{"formula": "cuprite (cuprous oxide)", "case": "element: Cu", "xc": "harmonic phonons in HSE06 (as a correction to r²SCAN's)", "root-mean-square displacement of Cu along one axis at 0 K by HSE06 [Å]": 0.052, "root-mean-square displacement of Cu along one axis at 298 K by HSE06 [Å]": 0.132}